crystal	symmetry	system	functional	result
copper manganese germanide CuMn₂Ge₂	Pmma	Cuᵢ⁰ center, 30-atom supercell	BEEF-vdW	average DOS within approximately ±0.4 eV of the Fermi level 0.549 states/eV per atom; spin polarization near EF 0.00 %; net spin magnetic moment per cell 25.56 Bohr magnetons; largest local spin magnetic moment μ_spin 2.626 Bohr magnetons
intermetallic Ba₅Ag₃	Fmmm	Baᵢ⁰ center, 32-atom supercell	r2SCAN meta-GGA	average DOS within approximately ±0.4 eV of the Fermi level 0.971 states/eV per atom
titanium silicide TiSi₂	P3₂12	Ni_Ti center, on 1 of 9 sublattice sites	r2SCAN meta-GGA	average DOS within approximately ±0.4 eV of the Fermi level 0.378 states/eV per atom
intermetallic MgCu₂Zn₁₀	P1̄	-	r2SCAN meta-GGA	average DOS within approximately ±0.4 eV of the Fermi level 0.297 states/eV per atom
Ni6CoPt	P-6m2	-	r2SCAN+rVV10	average DOS within approximately ±0.4 eV of the Fermi level 1.302 states/eV per atom; spin polarization near EF -76.34 %; largest local spin magnetic moment μ_spin 2.065 Bohr magnetons
barium sulfide Ba₂S	P4/nmm	Sᵢ⁰ center, 24-atom supercell	DFT (PBEsol)	average DOS within approximately ±0.4 eV of the Fermi level 0.815 states/eV per atom
AsP	P3m1	-	HSE06+D3(BJ)	average DOS within approximately ±0.4 eV of the Fermi level 0.087 states/eV per atom
intermetallic HfIrRhNi	Pmmm	Rh_Ni⁰ center, 32-atom supercell	DFT (PBEsol)	average DOS within approximately ±0.4 eV of the Fermi level 0.838 states/eV per atom
ScCo2ZnGe2	P-3m1	Cd substituting for Zn, 1 in 6	N12	average DOS within approximately ±0.4 eV of the Fermi level 0.695 states/eV per atom
Sr2Au4ZnAl3	P-4m2	Ag substituting for Au (site 2 of 3), 5% Ag	AM05	average DOS within approximately ±0.4 eV of the Fermi level 0.481 states/eV per atom
zirconium titanium carbide ZrTi₃C₂	P3̄m1	-	MS-PBEl	average DOS within approximately ±0.4 eV of the Fermi level 0.794 states/eV per atom
lanthanum bismuth oxide La₃BiO	R3̄m	S_O center, on 1 of 9 sublattice sites	HSEsol	average DOS within approximately ±0.4 eV of the Fermi level 0.834 states/eV per atom